Computed values

## Mo [Im-3m], under a constant hydrostatic pressure of 8 GPa, in shear on (112) along [-1-11], other stresses relaxed, stress and strain counted from the hydrostatic state
r2SCAN results
Mo–Mo distance for the most elongated Mo–Mo neighbor pair under 17.5% shear strain: 3.385 Å
Mo–Mo distance for the most elongated Mo–Mo neighbor pair under 19.2% shear strain: 3.415 Å
Mo–Mo distance for the most elongated Mo–Mo neighbor pair under 21% shear strain: 3.444 Å